Computed values

- a-InGaZnO (In:Ga:Zn = 1:3:2), 12 O atoms (those within 4 Å of the defect) at an O vacancy (charge +2; the missing O was bonded to 2 In and 1 Ga; nearest metals In at 2.2 Å, Ga at 2.8 Å, In at 3.0 Å, Zn at 3.2 Å and Ga at 3.3 Å): r²SCAN (remark: not checked against measurements; a learned potential made the glass; without the cell's charged background, about 0.2 eV higher per unit of positive charge) average initial-state O 1s core-level binding energy shift relative to the same atoms in the defect-free structure 0.16 eV
- beta-Si3N4 [P63/m], Hf on Si's site next to Si on N's site, charge -2, spin 1/2, on the N site with 3 Si at a mean 1.74 Å, about C1 symmetry, nucleus: N with 3 Si at 1.74 to 1.75 Å, 2.79 Å from the atom with the most spin: r²SCAN on HSE06 geometries quadrupolar coupling constant CQ for nitrogen-14 -2.35 MHz, Voronoi spin population of the atom 0.049 electrons
- a-InGaZnO (In:Ga:Zn = 2:1:3), random atom, pristine: LAK ΔSCF on r²SCAN geometries (remark: not checked against measurements; a learned potential made the glass) average O 1s chemical shift from the mean oxygen binding energy in the defect-free film (56 sites) 0.02 eV, O 1s core-level binding energy shift relative to the O average in the defect-free film (minimum over 56 sites) -1.17 eV, O 1s BE shift vs. the defect-free film's O mean (highest of 56 sites) 0.83 eV, 1σ scatter in ΔEB(O 1s) over 56 sites 0.41 eV, site-averaged oxygen 1s core-electron binding energy shift (ΔCEBE) for the 3 sites bonded to 1 gallium and 2 zinc atoms, relative to the oxygen mean in the defect-free film -0.05 eV, site-averaged oxygen 1s core-electron binding energy shift (ΔCEBE) for the 3 sites bonded to 1 gallium and 3 zinc atoms, relative to the oxygen mean in the defect-free film 0.38 eV
- metathesis reaction TiF₄ + GeH₄ → TiHF₃ + GeH₃F in the gas phase: PBE0-D3(BJ)//ωB97X-D3(BJ) (remark: not checked against measurements; the saddle lies below the separated products) activation enthalpy ΔH‡ at 298 K for the singlet pathway from isolated reactants 135.6 kJ mol⁻¹
- BN (boron nitride) [F-43m], (Be_B + C_N) complex, charge-state-specific ground-state geometry: r²SCAN (remark: the pair may not be bound; not checked against measurements) isotropic elastic dipole in charge state -2 with the Fermi level at the VBM (positive for lattice expansion) 13.3 eV
- amorphous HfO₂ surface at a coverage of 6.7 F atoms per nm², Si atom (bonded to 4 Cl) of intact adsorbed SiCl4, 0.84 nm⁻² coverage: r²SCAN ΔSCF on r²SCAN+rVV10 geometries (remark: its lab check passed, but had no case like this; one small patch, and a learned potential made the glass; the surface is metastable, as it has a lower form; at best metastable, as a reacted form is lower) Si 2p3/2 binding energy (referenced to the vacuum level of the adsorbate-free surface, calibrated to one measured line) 110.06 eV
- a-InGaZnO (In:Ga:Zn = 2:3:1), Ga atom (bonded to 5 O at 1.84 to 2.31 Å), melt-quench model no. 8, without defects: r²SCAN (remark: such values missed their lab check; a learned potential made the glass) C_Q (e²qQ/h) of ⁷¹Ga -11.7 MHz, EFG tensor asymmetry 0.58
- TiN(111) with 1 ML O in the next-layer N positions and H on one third of the O, band of the symmetric Ti-O stretch of OH bonded to three Ti (mixed with the symmetric Ti-O stretch of O bonded to three Ti; the lower in wavenumber of 2 such; one mode per cell), computational cell 0.9 nm² in area: rev-vdW-DF2 (remark: an idealized termination) avg. bond length (stretching bonds) 2.133 Å
- reaction of HF with Ge(OH)F₂–SiH₃ (model compound for SiGe) that cleaves the Ge–Si linkage in aqueous solution, 3 extra explicit H2O, [etchant] = 1 M, associative pathway: ωB97M-V/C-PCM//B3LYP-D4 (remark: this method missed its lab check; the change with temperature is unreliable; ωB97M-V's barriers for Ge and SiGe are far above those from measured etch rates) log10 of the Eyring rate constant per bond (s⁻¹) at 80 °C and 1 M etchant -17.4
- amorphous gallium zinc oxide with an atomic Ga:Zn ratio of 1:5, Zn atom (bonded to 4 O; 2.38 Å from the defect) at interstitial H (charge +1; as a hydroxyl; nearest metals Zn at 2.3 Å, Zn at 2.4 Å, Zn at 2.4 Å, Ga at 2.6 Å and Zn at 3.1 Å): r²SCAN (remark: such values missed their lab check; a learned potential made the glass; includes a lasting rearrangement of the glass) nuclear quadrupole coupling constant C_Q of ⁶⁷Zn 10.1 MHz, EFG tensor asymmetry 0.44
- GaN (gallium mononitride), (Mn_Ga + V_N) complex, charge -1, spin 2, about C1 symmetry, nucleus: Ga with 3 N at 1.96 to 2.00 Å, 2.82 Å from the atom with the most spin: HSE06 (remark: may be spin-contaminated; the isotropic part lacks core polarization) ⁶⁹Ga isotropic hyperfine coupling -93.7 MHz, Ga-69 dipolar hyperfine constant A_dip (A∥ = A_iso + 2A_dip) -3.37 MHz
- substitutional V on the Zr site in amorphous Cu₅₀Zr₅₀, site-averaged: r²SCAN (remark: this method missed its lab check; a learned potential made the glass; only 1 site gave a value; sites were chosen for an easy hop of the host's atom) difference in vacancy-mediated diffusion activation energy from Zr self-diffusion, taken as barrier difference less vacancy binding energy 0.76 eV
- Se-substitutional Zn in freestanding ML 2H-WSe₂: rev-vdW-DF2 charge state with the lowest formation energy at midgap EF 0.00 e
- Re_6 on single-layer WS₂, lowest-energy structure lying parallel to the surface: r²SCAN+rVV10 minimum Re-Re interatomic distance in the cluster 2.27 Å, shortest interatomic distance to S in the surface 2.26 Å, Q_Bader of the cluster 1.26 e, net Hirshfeld spin moment of the cluster 2.4 μB, cluster–support adhesion energy, E_adh (gas-phase cluster fixed in the adsorbed geometry as reference, positive for binding) 5.09 eV
- aqueous cleavage of the Ti-N bond of Ti(OOH)(OH)2-NHTi(OH)3 (a cluster model of titanium nitride in peroxide) by H2O2 (keeping its O-O bond), 3 additional explicit H₂O, etchant at 1 mol L⁻¹, path starting with binding of the new group at the metal center: PBE0-D3(BJ)/SMD//B3LYP-D4 (remark: this method missed its lab check; the vibrations don't confirm a saddle; the metal has fewer neighbors than in many solids, so may react far more easily than its film; the metal may hold too few waters; ωB97M-V's barriers on metals are below measured ones; forms with a further bridge, which can be much lower, were left out) Gibbs free energy barrier at 25 °C (largest rise from the reactants or any preceding minimum) 46.7 kJ mol⁻¹, log10 of the Eyring rate constant per bond (s⁻¹) at 25 °C and 1 M etchant 4.6
- Si(110), with one H on each top Si atom, C atom (in C5H3F6O2; bonded to 3 F and C; one of 2 alike) of reacted hexafluoroacetylacetone (enol) (turned into C5H3F6O2 (with H from the slab, on Si)), coverage 0.80 per nm²: HSE06 ΔSCF on r²SCAN+rVV10 geometries (remark: its lab check passed, but had no case like this; other products may be lower) C 1s binding energy (referenced to the vacuum level of the adsorbate-free surface, calibrated to one measured line) 297.21 eV
- InAlP2 (P-4m2) with Ge on 6.25% of the Al sites (6.8×10²⁰ cm⁻³), ordered alloy, periodic array of neutral dopants, at the undoped r2SCAN lattice, no spin-orbit coupling: r²SCAN (remark: not checked against measurements) net magnetisation per impurity atom 0.95 μB, atom-resolved magnetic moment M(Ge) 0.16 μB, magnetic moment on the atoms neighboring Ge 0.29 μB
- Ge (germanium), Hg_Ge defect, at the measured lattice, charge -1, spin 1/2, about Cs symmetry, nucleus: Ge with 3 Ge at 2.42 to 2.45 Å and 1 Hg at 2.51 Å, 4.1 Å from the atom with the most spin, mean of 2 alike: r²SCAN on HSE06 geometries (remark: probably depends on the cell's size; sensitive to the k-mesh) Voronoi spin population of the atom 0.038 electrons
- decomposition of surface-bound CHCHCHCHCH to surface-bound CHCHCHCH and CH on aluminum-terminated Ni₂Al₃(10-11): RPBE//rev-vdW-DF2 ETS − EIS, with the adsorbed reactant as initial state 0.75 eV
- Cu2 La1 Si2 [I4/mmm], grain-boundary-free, perfectly rough surfaces (p = 0), orientationally averaged: RPBE + a Boltzmann size-effect model (remark: not checked against measurements; its bulk resistivity comes from a calculation that missed its lab check) resistivity at 295 K for a film thickness of 5 nm 27.3 micro-ohm cm, resistivity at 295 K for a film thickness of 10 nm 20.1 micro-ohm cm, resistivity at 295 K for a film thickness of 20 nm 16.2 micro-ohm cm, resistivity at 295 K for a film thickness of 50 nm 13.8 micro-ohm cm
- Si at the coincidence boundary between Cu (001) and TiN (001), one impurity atom per 0.83 nm², near-coincidence match of 13:9 surface cells, in-plane rotation 33.7°, misfit accommodated by straining TiN 1.5% and 1.5%: RPBE (remark: the same calculation in r2SCAN missed its lab check; an idealized interface, with no sites tried inside the TiN) Rice-Wang ΔW_sep per solute, solute retained on the cleaved Cu surface (< 0 embrittling) 0.13 eV
- rhombohedral lanthanum aluminum oxide, Ga_Al defect: r²SCAN QTAIM charge of the Ga atom with the defect in the 0 charge state 2.03 e
- bulk crystalline NiF₂ [P42/mnm], etch reaction NiF2(s) + H(Me2amd)(g) → NiF(Me2amd)(g) + HF(g) (Me2amd = N,N'-dimethylacetamidinate): RPBE//r²SCAN+rVV10 (remark: only r2SCAN+rVV10 has a lab check's verdict) energy of the overall reaction per atom removed 1.27 eV
- reaction Ru(Me-amd)(CO)* → Ru(Me-amd)* + CO* on Al/Ru-terminated RuAl(110), Me-amd: N,N'-dimethylacetamidinate: r²SCAN+rVV10//rev-vdW-DF2 (remark: the same calculation in rev-vdW-DF2 missed its lab check; the slab's lower magnetic state isn't used) ETS − EIS, with the adsorbed reactant as initial state 0.56 eV
- Ga3AlP4 [P-43m], Zn on Al's site, an ordered alloy: r²SCAN QTAIM charge of the Zn atom with the defect in the -1 charge state 0.65 e
- amorphous In-Ga oxide (In:Ga = 1:2), O atom (bonded to 2 In and 1 Ga; 3.09 Å from the defect) at interstitial H (charge -1; as a hydroxyl; nearest metals Ga at 2.4 Å, In at 2.8 Å, Ga at 2.9 Å, Ga at 3.1 Å and Ga at 3.4 Å): r²SCAN (remark: such values missed their lab check; a learned potential made the glass; metals trap two of the electrons, and in HSE06 such forms are almost never as stable as charge +1) electric quadrupole coupling constant C_Q of the O-17 nucleus 6.21 MHz, EFG tensor asymmetry 0.35
- ordered Hf₀.₅Zr₀.₅O₂ [Pc], (La_Zr + W_Hf) complex, polar orthorhombic phase, Hf and Zr in alternate (001) planes, charge 0, spin 1/2, about C1 symmetry, nucleus: O with 1 W at 2.09 Å, 2 Zr at 2.15 to 2.37 Å and 1 Hf at 2.22 Å, 2.09 Å from the atom with the most spin: HSE06 ¹⁷O A-tensor eigenvalue of smallest magnitude 3.97 MHz, intermediate-magnitude principal value of the ¹⁷O hyperfine tensor 5.81 MHz, principal component of A(¹⁷O) with the largest absolute value -9.62 MHz, core-polarization contribution to the ¹⁷O isotropic hyperfine coupling constant 2.25 MHz
- T-phase (P4mm) PbTiO₃ (001) layer between two grounded Ir (001) contacts, 16 cation planes thick, ending in TiO2 below and PbO above, fcc Ir strained to fit the film, abrupt single-domain model, at the top electrode: TASK on r²SCAN+rVV10 geometries (remark: the same calculation in r2SCAN+rVV10 missed its lab check; carriers spilled into the film in r2SCAN+rVV10, so barriers and fields reflect a pinned band edge, not the interface; includes any change in the interface's bonding) ΔφBn on switching P from pointing toward the electrode to pointing away from it -0.27 eV
- reaction Si₂H₆* → SiH₃SiH₂* + H* on Co/Si-terminated CoSi(100) precovered with 1.9 (Cp) per nm², slab area 1.56 × 10⁻¹⁴ cm² per cell: r²SCAN+rVV10//rev-vdW-DF2 (remark: the same calculation in rev-vdW-DF2 missed its lab check on clean surfaces' barriers; it may split as it lands; the slab's lower magnetic state isn't used) ETS − EIS, with the adsorbed reactant as initial state 0.18 eV
- AlN (aluminium nitride), Fe_Al defect, spin-polarized, total moment 4 μB at charge state +1 and 5 μB at charge state 0: DD-r²SCAN (remark: such barriers missed their lab check, and real ones can be far lower) Marcus-theory energy barrier to hole capture, initial charge 0 0.00 eV
- H interstitial near the interface of a-SiO₂ and the (-201) face of β-phase Ga₂O₃, site in a-SiO₂ at 1.5 Å from interface no. 2, bound to 1 O in the +1 state and to 1 Ga in the -1 state: HSE06 (remark: one site in one model; shallow levels aren't counted) stable charge with the Fermi level at the VBM of β-Ga₂O₃ 1 e, ground-state charge q at the n-type limit (EF = CBM) of β-Ga₂O₃ -1 e
- zinc-blende Si₀.₅Ge₀.₅, (Hᵢ + Oᵢ) complex, ordered alloy, total magnetic moment 0 μB for q = +1 and 1 μB for q = 0, metastable configuration for q = 0: r²SCAN (remark: one charge is never the lowest (negative U); one charge would lose its carrier to a band; depends on the cell's size; such energies were too low in their lab check) classical (Franck-Condon) emission energy for radiative hole capture at charge 0 0.77 eV